DFT results

(Sb, N) co-doped rutile TiO2 with 2 Sb replacing Ti and 2 N replacing O in 8 formula units, lowest-energy configuration in the search, zero-stress geometry, symmetry Cm, a ≤ b along the parent rutile axes by DFT-PBEsol (remark: not checked against measurements; functionals disagree on whether it's polar; undoped rutile TiO2 comes out much too soft; includes local shifts around the defects) → mean polar displacement of Ti along a 0.029 Å, mean polar displacement of Ti along b 0.029 Å, mean polar displacement of Ti along c 0.042 Å
Ruddlesden-Popper phase Sr3Ti2O7, (001) film at +2% biaxial strain, space group Cmc21, the ideal Ruddlesden-Popper cell's axes a ≤ b by DFT (LDA) (remark: not checked against measurements; functionals give different space groups) → mean polar displacement of Ti along a 0.062 Å, mean polar displacement of Ti along b 0.062 Å, mean polar displacement of Ti along c 0.000 Å
Ba-alloyed SrTiO3 perovskite with 4 Ba on the Sr sublattice per 8 formula units, one quasi-random cell, (111) film at +2% biaxial strain, space group Cc, pseudocubic axes a ≤ b ≤ c by r2SCAN+rVV10 (remark: not checked against measurements; for one orientation of the dopants; omits the quantum motion that keeps real SrTiO3 non-polar; includes local shifts around the defects) → mean polar displacement of Ti along a 0.117 Å, mean polar displacement of Ti along b 0.107 Å, mean polar displacement of Ti along c 0.107 Å
Ca-alloyed BaTiO3 perovskite with 6 Ca on the Ba sublattice per 8 formula units, single quasirandom supercell, fully relaxed at zero pressure, P42mc phase, pseudocubic lattice parameters a ≤ b ≤ c by DFT-PBEsol (remark: not checked against measurements; the perovskite cell's tilts and polarity may come from its cation order; includes local shifts around the defects) → mean polar displacement of Ti along a 0.000 Å, mean polar displacement of Ti along b 0.000 Å, mean polar displacement of Ti along c 0.171 Å
TiO2 (anatase, 8 f.u.) with Ti partially replaced by 1 In and 1 Sb, most stable arrangement identified, P1 cell fully relaxed at 0 GPa, ideal anatase axis convention with a ≤ b by r2SCAN+rVV10 (remark: not checked against measurements; includes local shifts around the defects) → mean polar displacement of Ti along a 0.018 Å, mean polar displacement of Ti along b 0.007 Å, mean polar displacement of Ti along c 0.004 Å
perovskite-phase SrTiO3 with Nb occupying 1 of the Ti sites and N occupying 1 of the O sites in 4 formula units, lowest-energy configuration found, zero stress, space group P1, pseudocubic axes with a ≤ b ≤ c by DFT-PBEsol (remark: not checked against measurements; functionals disagree on whether it's polar; omits the quantum motion that keeps real SrTiO3 non-polar; includes local shifts around the defects) → mean polar displacement of Ti along a 0.006 Å, mean polar displacement of Ti along b 0.005 Å, mean polar displacement of Ti along c 0.120 Å
perovskite SrTiO3 with 1 Ta for Ti and 1 N for O in 8 formula units, lowest arrangement found, stress-free, space group P1, pseudocubic axes a ≤ b ≤ c by DFT (LDA) (remark: not checked against measurements; omits the quantum motion that keeps real SrTiO3 non-polar; includes local shifts around the defects) → mean polar displacement of Ti along a 0.023 Å, mean polar displacement of Ti along b 0.020 Å, mean polar displacement of Ti along c 0.039 Å
Al-doped, O-deficient anatase TiO2 (2 Al_Ti + 1 V_O in 12 f.u.), single SQS, zero stress, space group P1, ideal anatase axes with a ≤ b by r2SCAN+rVV10 (remark: not checked against measurements; an anion lies between two sites, so this means little; includes local shifts around the defects) → mean polar displacement of Ti along a 0.000 Å, mean polar displacement of Ti along b 0.006 Å, mean polar displacement of Ti along c 0.031 Å, ionic polarization from formal charges 8.8 μC/cm²
rutile TiO2 with 4 Ce for Ti in 8 formula units, one quasi-random cell, stress-free, space group P1, the ideal rutile cell's axes a ≤ b by DFT (LDA) (remark: not checked against measurements; the rutile cell is partly reconstructed; undoped rutile TiO2 comes out much too soft; includes local shifts around the defects) → mean polar displacement of Ti along a 0.096 Å, mean polar displacement of Ti along b 0.107 Å, mean polar displacement of Ti along c 0.175 Å
layered perovskite Sr4Ti3O10 (Ruddlesden-Popper) with 2 La in place of Sr and 2 Al in place of Ti for every 2 formula units, lowest arrangement found, stress-free, space group P1, the ideal Ruddlesden-Popper cell's axes a ≤ b by DFT-PBEsol (remark: not checked against measurements; functionals disagree on whether it's polar; includes local shifts around the defects) → mean polar displacement of Ti along a 0.001 Å, mean polar displacement of Ti along b 0.001 Å, mean polar displacement of Ti along c 0.015 Å
(001)-stacked superlattice of perovskite-structured SrTiO3 and LaAlO3, 1/1 periodicity in cation planes, stress-free P4bm structure, pseudocubic frame with a ≤ b by r2SCAN+rVV10 (remark: not checked against measurements; omits the quantum motion that keeps real SrTiO3 non-polar) → mean polar displacement of Ti along a 0.000 Å, mean polar displacement of Ti along b 0.000 Å, mean polar displacement of Ti along c 0.049 Å, ionic polarization from formal charges 0.4 μC/cm²
rutile TiO2 with 2 Ti replaced by Al and 1 oxygen vacancy in a supercell of 16 formula units, min-energy config. found, (110) film, 50% of full strain to MoO2 lattice, SG Cm, ideal rutile axes, a ≤ b by DFT (LDA) (remark: not checked against measurements; the rutile cell can't hold a distortion that may lower it; for one orientation of the dopants; undoped rutile TiO2 comes out much too soft; includes local shifts around the defects) → mean polar displacement of Ti along a 0.034 Å, mean polar displacement of Ti along b 0.034 Å, mean polar displacement of Ti along c 0.017 Å
Cd-alloyed SrTiO3 perovskite with 1 Cd on the Sr sublattice per 8 formula units, stress-free, space group C2, pseudocubic axes a ≤ b ≤ c by DFT-PBEsol (remark: not checked against measurements; functionals disagree on whether it's polar; omits the quantum motion that keeps real SrTiO3 non-polar; includes local shifts around the defects) → mean polar displacement of Ti along a 0.000 Å, mean polar displacement of Ti along b 0.058 Å, mean polar displacement of Ti along c 0.058 Å
rutile TiO2, (100) film strained 50% of the way to the lattice of MoO2, space group C2, the ideal rutile cell's axes by DFT-PBEsol (remark: not checked against measurements; its symmetry isn't settled; undoped rutile TiO2 comes out much too soft) → mean polar displacement of Ti along a 0.000 Å, mean polar displacement of Ti along b 0.000 Å, mean polar displacement of Ti along c 0.000 Å, ionic polarization from formal charges 0.1 μC/cm²
TiO2:Hf (rutile, 1 Hf_Ti in 8 f.u.), commensurately strained (110) film on RuO2, P1 structure, indexed on the ideal rutile cell with a ≤ b by DFT (LDA) (remark: not checked against measurements; functionals disagree on how polar it is; for one orientation of the dopants; undoped rutile TiO2 comes out much too soft; includes local shifts around the defects) → mean polar displacement of Ti along a 0.014 Å, mean polar displacement of Ti along b 0.010 Å, mean polar displacement of Ti along c 0.007 Å
rutile TiO2 with 2 Ti replaced by Ca and 2 oxygen vacancies in a supercell of 8 formula units, lowest arrangement found, stress-free, space group Amm2, the ideal rutile cell's axes a ≤ b by DFT (LDA) (remark: not checked against measurements; the rutile cell is probably only metastable; the rutile cell is partly reconstructed; its symmetry isn't settled; undoped rutile TiO2 comes out much too soft; includes local shifts around the defects) → mean polar displacement of Ti along a 0.006 Å, mean polar displacement of Ti along b 0.006 Å, mean polar displacement of Ti along c 0.000 Å, ionic polarization from formal charges 7.5 μC/cm²